DFT results

Within scalar-relativistic MP2, an isolated pair of neutral Ge and Se atoms (lowest electronic state found, relative to the separate atoms) (remark: not checked against measurements) is found to have an interaction energy (0.7 Å apart) of 553.8 eV, an interaction energy (0.8 Å apart) of 312.4 eV, an interaction energy (0.9 Å apart) of 184.8 eV, an interaction energy (1 Å apart) of 113.7 eV, an interaction energy (1.1 Å apart) of 71.36 eV and an interaction energy (1.2 Å apart) of 44.63 eV.